At the r²SCAN on HSE06 geometries level, Te_{O} in monoclinic ZrO2 (P2_1/c) (charge +1, spin 1/2, on the O site with 3 Zr at a mean 2.09 Å, about C1 symmetry, nucleus: Te with 2 O at 2.40 to 2.64 Å and 4 Zr at 2.60 to 2.96 Å, part of the defect and with the most spin) (remark: this charge is never the stable one; the isotropic part lacks core polarization; in a test radical the isotropic part was over 25% off the all-electron value) shows a ¹²⁵Te isotropic hyperfine coupling constant A_iso of -59.5 MHz and an anisotropic ¹²⁵Te hyperfine constant b (A∥ = a + 2b) of -674 MHz.